Computed values

crystal	case	functional	remark	result
slab model of the orthorhombic Pbcn Hf₀.₅Zr₀.₅O₂ (100) surface (free-standing, 6 cation layers)	clean film at a biaxial strain of -1.5%, Hf planes alternating with Zr planes, indexed to a 4.9 × 5.7 × 5.2 Å bulk cell	r2SCAN+rVV10	not checked against measurements; it may have no barrier to the lower form; only metastable	average bond length in cation layer 1 from the surface with the higher vacuum level 2.033 Å; average bond length in cation layer 2 from the surface with the higher vacuum level 2.086 Å; average bond length in cation layer 3 from the surface with the higher vacuum level 2.088 Å; average bond length in cation layer 4 from the surface with the higher vacuum level 2.092 Å; average bond length in cation layer 5 from the surface with the higher vacuum level 2.139 Å; average bond length in cation layer 6 from the surface with the higher vacuum level 2.058 Å
a free-standing (101) film of 8 cation layers cut from polar orthorhombic (Pca21) HfO2	polar axis c, with 3 NH3 taken up on each face per 36 Å² cell	r2SCAN+rVV10	not checked against measurements; it may have no barrier to the lower form; only metastable	average bond length d_avg in cation layer 1 counted from the face on the positive side of the polarization 2.111 Å; average bond length d_avg in cation layer 2 counted from the face on the positive side of the polarization 2.119 Å; average bond length d_avg in cation layer 3 counted from the face on the positive side of the polarization 2.125 Å; average bond length d_avg in cation layer 4 counted from the face on the positive side of the polarization 2.119 Å; average bond length d_avg in cation layer 5 counted from the face on the positive side of the polarization 2.120 Å; average bond length d_avg in cation layer 6 counted from the face on the positive side of the polarization 2.121 Å
freestanding (10-10)-oriented α-Al₂O₃ (corundum structure, R-3c) film 12 cation layers thick	3 adsorbed HCl per face per 62 Å² surface unit cell, indices based on a 4.8 × 4.8 × 13.0 Å unit cell	r2SCAN+rVV10	not checked against measurements	average bond length in cation layer 1 from the surface (averaged over both surfaces) 1.906 Å; average bond length in cation layer 2 from the surface (averaged over both surfaces) 1.892 Å; average bond length in cation layer 3 from the surface (averaged over both surfaces) 1.895 Å; average bond length in cation layer 4 from the surface (averaged over both surfaces) 1.898 Å; average bond length in cation layer 5 from the surface (averaged over both surfaces) 1.900 Å; average bond length in cation layer 6 from the surface (averaged over both surfaces) 1.898 Å
freestanding ZrO₂ membrane with (100) faces and 3 cation layers, derived from the polar oIII polymorph (Pca2_1)	bulk polarization along c, pristine surfaces	r2SCAN+rVV10	not checked against measurements; the film left that phase as it relaxed, and what it became depends on the search	average bond length in cation layer 1 from the surface (averaged over both surfaces) 2.042 Å; average bond length in cation layer 2 from the surface (averaged over both surfaces) 2.079 Å